Calculated properties

* CaTi(PO4)2 (C2/m, #12): DFT (r2SCAN) electron m* (∥ b) 1.2 m0, effective mass of electrons at an angle of 5° to the crystallographic c axis 18 m0, electron eff. mass (5° off the (100) normal) 33 m0
* CaEuH2Br2 (P4mm): DFT (r2SCAN) in-plane (ab) electron effective mass 0.55 m0, electron mass parallel to the c-axis 2.3 m0
* brannerite-type CdV2O6 (C2/m, #12): DFT (r2SCAN) electron m* (∥ b) 1.5 m0, electron eff. mass (12° off the (100) normal) 2.8 m0, effective mass of electrons at an angle of 12° to the crystallographic c axis 7.5 m0
* CsKCl6 (P2/m): r²SCAN+rVV10 electron mass 13° off the [101] direction 0.82 m0, electron m* (∥ b) 13 m0, electron mass 12° off the [10−1] direction 15 m0
* RbKSe5 (Cm, #8): r²SCAN+rVV10 electron eff. mass (17° off the (100) normal) 0.22 m0, electron m* (∥ b) 1.7 m0, effective mass of electrons at an angle of 17° to the crystallographic c axis 2.4 m0
* SrCeAs2 (P63/mmc): r²SCAN+rVV10 in-plane (ab) electron effective mass 41 m0, electron mass parallel to the c-axis 16 m0
* Na2BiCrF8 (Cmmm, #65): r²SCAN+U electron mass parallel to the c-axis 1.0 m0, electron m* (∥ b) 3.6 m0, electron effective mass along a 30 m0
* Al2TeO6 (P321, #150): DFT (r2SCAN) in-plane (ab) electron effective mass 0.44 m0, electron mass parallel to the c-axis 0.59 m0
* TaOF3 (Cmcm, #63): r²SCAN+rVV10 electron mass parallel to the c-axis 0.35 m0, electron m* (∥ b) 0.58 m0
* GdCl2 (R3m, #160): r²SCAN+rVV10 in-plane (ab) electron effective mass 9.1 m0
* Na8As2Se (C2/m): r²SCAN+rVV10 electron mass 22° off the [10−1] direction 0.13 m0, electron effective mass perpendicular to that direction 0.14 m0
* BiCuIrO6 (Pc, #7): DFT (r2SCAN) conduction-band effective mass at 6° from the normal to the (001) plane 0.85 m0, effective electron mass at 6° to the a direction 0.95 m0, electron m* (∥ b) 1.5 m0
* SrMnO4 (P21/c, #14): r²SCAN+U conduction-band effective mass at 11° from the normal to the (001) plane 4.0 m0, electron m* (∥ b) 6.0 m0, effective electron mass at 11° to the a direction 14 m0
* C32H28CuN4O8 (P-1, #2): r²SCAN+rVV10 effective electron mass at 3° to the a direction 1.7 m0, me* at 3° from b 32 m0
* KTlIn2I4 (P2/m, #10): r²SCAN+rVV10 effective mass of electrons in the [101] direction 0.25 m0, electron m* (∥ b) 0.26 m0, effective mass of electrons in the [10−1] direction 0.74 m0
* Tl3ScPu2Se6 (C2/m, #12): r²SCAN+rVV10 electron m* (∥ b) 26 m0
* CoAl2Se4 (R-3m): r²SCAN+rVV10 in-plane (ab) electron effective mass 4.5 m0
* SrMg2MoN4 (Pmn21, #31): DFT (r2SCAN) electron mass parallel to the c-axis 1.6 m0, electron effective mass along a 1.9 m0, electron m* (∥ b) 11 m0
* ordered AlSeI0.5Br0.5 (Cm, #8): r²SCAN+rVV10 electron m* (∥ b) 0.17 m0, electron mass parallel to the c-axis 1.0 m0
* BaSr2PbCl8 (Pmmm, #47): r²SCAN+rVV10 electron effective mass along a 0.71 m0, electron m* (∥ b) 1.2 m0
* Ba3As2S8 (P21/c, #14): r²SCAN+rVV10 conduction-band effective mass at 2° from the normal to the (001) plane 0.52 m0, electron m* (∥ b) 0.68 m0, effective electron mass at 2° to the a direction 1.3 m0
* ordered RbLiSe0.5S0.5 (P4mm, #99): r²SCAN+rVV10 in-plane (ab) electron effective mass 0.35 m0, electron mass parallel to the c-axis 0.29 m0
* Na3CoIn3O8 (R-3m, #166): r²SCAN+U in-plane (ab) electron effective mass 1.0 m0, electron mass parallel to the c-axis 1.7 m0
* Bi2InSe4Cl (C2/m, #12): r²SCAN+rVV10 electron m* (∥ b) 0.17 m0, conduction-band effective mass at 11° from the normal to the (001) plane 0.27 m0, effective electron mass at 11° to the a direction 0.38 m0